tetragonal ordered Mg0.5Zn0.5S [P-4m2]
functional: DFT-HSE06
calculated band gap: 3.85 eV

hexagonal YCo3Ni2 [P6/mmm]
functional: DFT-r2SCAN
energy of the cheapest swap of two unlike atoms: 0.07 eV

MnCo3B4 [Pm]
functional: DFT-r2SCAN
elongation of the equilibrium shape: 1.1
flatness of the equilibrium shape: 1.11
share of the equilibrium shape on its main form of face: 35 %
mean surface energy of the equilibrium shape: 2.31 J/m²
formation energy of a 5 nm particle: -0.129 eV per atom
sphericity of the equilibrium shape: 0.92

half-Heusler MgAgSb(100)
functional: DFT-r2SCAN
remark: on (100), O next to Mg, H to Mg and Sb
barrier to splitting gaseous H2O in r2SCAN: 0.01 eV
barrier to splitting adsorbed H2O in r2SCAN: 0.82 eV
transition-state energy for splitting H2O in r2SCAN: 0.01 eV

triclinic MgZn7In8P8S8 [P1]
functional: DFT-HSE06
calculated band gap: 1.77 eV

Rb4MgBr6 [R-3c], (11-20) surface
functional: r2SCAN+rVV10
ionization energy: 5.86 eV

Zr5Sn4 [P63/mcm], (11-22) surface
functional: DFT-r2SCAN
work function: 4.09 eV

L12 Pt3Sn [Pm-3m], (110) surface
functional: r2SCAN+rVV10
work function: 4.98 eV

monoclinic TiW2O8 [P2/c]
functional: DD-r2SCANH with spin-orbit coupling
excess of the least direct gap over the band gap by DD-r2SCANH: 0.15 eV

ScNiZn [Cmcm], (041) surface, no spin
functional: r2SCAN+rVV10
surface energy: 1.87 J/m2

tetragonal GdHg2Sn [P4/mmm]
functional: DFT-r2SCAN
density: 11.51 g/cm³
energy above competing phases: -7 meV/atom
cohesive energy: 2.50 eV/atom
states at Fermi level: 0.40 per eV per atom

tetragonal LiGeBO4(101) [I-4]
functional: DFT-r2SCAN
remark: may be polar
surface energy: 1.24 J/m2